- SSiY₂ in I4₁/amd, No. 141, neutral yttrium monovacancy (V_Y), 32 atoms per supercell, pure elements as reference: r2SCAN+SOC (remark: doubtful: it includes the strain energy of another functional's geometry) defect formation energy 5.37 eV
- Bi₂O₆U in P3̄m1, No. 164: HSE06 lattice constant a 3.894 Å, lattice constant c 9.400 Å, density 10.12 g/cm³, mean distance to the nearest neighbour 2.187 Å, shortest distance between two atoms 1.951 Å
- CaGe₂O₅ in Pbam, No. 55, sodium substituting for calcium (Na_Ca), substituted fraction x = 1/4: HSE06 calculated widest gap near the Fermi level 3.579 eV, calculated gap between filled and empty levels 0.515 eV, net spin moment of the cell 1 μB, largest spin moment on one atom 0.388 μB
- Cl₂HfTe₂ in C2/m, No. 12: PBEsol volume 26.6 Å³/atom
- CrNbS₅ in P2₁/m, No. 11, isolated sheet, 1-layer slab: HISS density of states within about 0.2 eV of the Fermi level 0.141 states/eV per atom, spin polarisation near the Fermi level 92.95 %, largest spin moment on one atom 2.911 μB
- Be₂CsI₅ in C2, No. 5, sulfur substituting for iodine (S_I) (site 1 of 3), substituted fraction x = 1/20: HSE06 substitution energy 1.36 eV
- AgRbS₃ in C2/c, No. 15, (001) surface plane, t_film = 14.0 Å: r2SCAN ionization energy 4.75 eV
- CaTl2Br4 in C2/m: sX-LDA calculated band gap 3.73 eV
- AlCo₂Hf in Fm3̄m, No. 225: PBEsol+DMFT largest lasting moment of a d shell in the paramagnet 0.380 μB, largest instantaneous moment of a d shell 1.424 μB
- clinopyroxene CaZnGe2O6 in C2/c, (001) surface, 5.2 Å film: LDA (remark: doubtful: it includes the strain energy of another functional's geometry) surface energy 1.11 J/m2
- AlB2-type B₂Cr, (112̄0) surface plane, t_film = 5.9 Å: LDA (remark: doubtful: it includes the strain energy of another functional's geometry) surface energy 3.06 J/m2
- SnPt3S4Se4 in Cm: HSE06+D3(BJ) calculated widest gap near the Fermi level 0.750 eV, calculated gap between filled and empty levels 0.750 eV
- Fe₂Ni₆Pd in C2/m, No. 12, (001) surface plane, t_film = 14.3 Å: PBEsol+DMFT largest lasting moment of a d shell in the paramagnet 2.615 μB, largest instantaneous moment of a d shell 2.798 μB
- LiLa3Ti4O12 in Cm, neutral La vacancy (11-fold site), 40-atom cell: r2SCAN+rVV10 density of states within about 0.4 eV of the Fermi level 0.195 states/eV per atom
- IrNiScTi in F4̄3m, No. 216, (110) surface plane, t_film = 10.9 Å: r2SCAN mean distance to the nearest neighbour 2.591 Å, distance between the film's outermost nuclei 9.305 Å, shortest distance between two atoms 2.471 Å
- MoSi₄Ti₃ in Cmc2₁, No. 36, (010) surface plane, t_film = 9.9 Å: r2SCAN+SOC work function 4.23 eV